{"compound": "clean, unfunctionalized surface of amorphous HfO2", "system": "tricarbonyl(trimethylenemethane)ruthenium adsorbed on a full inhibitor layer of butanethiol (bound by BuSH → C4H9S* + H*; 0.8 per nm²), in-plane cell area 1.19 nm²", "method": "transition-state theory on ωB97M-V//r²SCAN+rVV10", "remark": "not checked against measurements; one patch of a glass that a learned potential made; with estimated vibrations", "Arrhenius activation energy Ea,des for desorption of the intact molecule, T = 250 °C [eV]": 1.14, "decadic logarithm of the molecular desorption rate constant in s⁻¹ at 150 °C": 3.4, "decadic logarithm of the molecular desorption rate constant in s⁻¹ at 250 °C": 6.0, "decadic logarithm of the molecular desorption rate constant in s⁻¹ at 350 °C": 7.8}
{"compound": "bare Ru(0001)", "system": "bis(ethylcyclopentadienyl)ruthenium adsorbed on a full inhibitor layer of 1-hexene (bound by BuCHCH2 → C6H11* + ½ H2; 4.4 per nm²), 1.57 nm² cell", "method": "transition-state theory on r²SCAN+rVV10", "remark": "not checked against measurements; with estimated vibrations", "Arrhenius activation energy Ea,des for desorption of the intact molecule, T = 250 °C [eV]": 0.57, "log10 of the prefactor of molecular desorption in s⁻¹ at 250 °C": 18.2, "decadic logarithm of the molecular desorption rate constant in s⁻¹ at 150 °C": 11.4, "decadic logarithm of the molecular desorption rate constant in s⁻¹ at 250 °C": 12.7}
{"compound": "bare TiN(100)", "system": "(ethylcyclopentadienyl)(pyrrolyl)ruthenium adsorbed, 1.16 nm² cell", "method": "transition-state theory on rev-vdW-DF2//r²SCAN+rVV10", "remark": "not checked against measurements; a lower, reacted state exists", "Arrhenius activation energy Ea,des for desorption of the intact molecule, T = 250 °C [eV]": 1.34, "decadic logarithm of the molecular desorption rate constant in s⁻¹ at 150 °C": 2.3, "decadic logarithm of the molecular desorption rate constant in s⁻¹ at 250 °C": 5.4, "decadic logarithm of the molecular desorption rate constant in s⁻¹ at 350 °C": 7.4, "decadic logarithm of the molecular desorption rate constant in s⁻¹ at 450 °C": 8.9}